DFT results

At the transition-state theory on r2SCAN+rVV10 level, the reaction GeH4(g) + Cl* → H* + GeH3Cl(g) (exchange with a surface group; the two bonds swap partners) at a surface Si atom that is rebonded to a step on Cl-terminated Si(001)-(2×1) with rebonded SB steps (lateral cell area of 4.73 nm²) (remark: not checked against measurements) shows a log10 of the number of barrier crossings per second per free site from the gas at 1 Torr, 400 °C of -8.1, a log10 of the number of barrier crossings per second per free site from the gas at 1 Torr, 600 °C of -5.6, a log10 of the number of barrier crossings per second per free site from the gas at 1 Torr, 800 °C of -3.9, a log10 of the number of barrier crossings per second per free site from the gas at 1 Torr, 1000 °C of -2.7 and a log k (base 10, s⁻¹) referenced to the adsorbed state, T = 400 °C of -0.3.
At the transition-state theory on HSE06-D3(BJ)//r2SCAN+rVV10 level, the reaction O-TaCl4* + H2O → O-TaCl3(OH)* + HCl (co-reactant's ligand exchange; following O-H* + TaCl5 → O-TaCl4* + HCl; the grafted Ta is bonded to one O and one OH of the surface) on α-cristobalite SiO2(101) with 4.9 single silanols per nm² (1.63 nm² cell) (remark: r2SCAN+rVV10 missed its lab check on barriers; a lower path may exist; the products lie above the transition state) shows a log10 of the number of barrier crossings per second per free site from the gas at 1 Torr, 300 °C of 4.9, a log10 of the number of barrier crossings per second per free site from the gas at 1 Torr, 400 °C of 4.6, a log k (base 10, s⁻¹) referenced to the adsorbed state, T = 100 °C of 1.2, a log k (base 10, s⁻¹) referenced to the adsorbed state, T = 200 °C of 3.7, a log k (base 10, s⁻¹) referenced to the adsorbed state, T = 300 °C of 5.4 and a log k (base 10, s⁻¹) referenced to the adsorbed state, T = 400 °C of 6.5.